First-principles data

Task: estimate the SCAN result for orthorhombic KCaI2Br (Cmcm) (remark: doubtful: it includes the strain energy of another functional's geometry).
Answer: ΔE_mix vs. Cmcm KCaBr3 and Cmcm KCaI3 -3.268 meV per atom

Q: What does mBEEF give for orthorhombic K2Ca2I5Br (Amm2)?
A: The ΔE_mix vs. Cmcm KCaBr3 and Cmcm KCaI3 is -2.038 meV per atom.